Crystal	System	Theory	Remark	Conduction band minimum minus the (+1/-1) transition level from the lowest formation energy over sites in each charge state (only the hydride included for -1) [eV]	(+1/-1) charge transition level below the conduction band minimum, between the most stable site of each charge state [eV]
hydrogen interstitial in a-InGaZnO4	168-atom model no. 3	r2SCAN	a learned potential made the glass; not checked against measurements; the RPA puts such levels lower in energy	-1.02	-0.65